Hf2ZrSeTe5 in P3m1, at 8 GPa | r²SCAN+D3(BJ) (remark: without LO-TO splitting) | highest phonon wavenumber at q = 0 (without LO–TO splitting) 259 cm-1
Ga₂TeS in P6₃mc, no. 186, under an applied pressure of 1 GPa | LDA (remark: without LO-TO splitting) | highest phonon wavenumber at q = 0 (without LO–TO splitting) 325 cm-1
Hg₇Se₅Te₂ in R3m, no. 160 | PBEsol (remark: without LO-TO splitting) | highest phonon wavenumber at q = 0 (without LO–TO splitting) 171 cm-1
TeAsBr in P3m1 | LDA (remark: without LO-TO splitting) | highest phonon wavenumber at q = 0 (without LO–TO splitting) 236 cm-1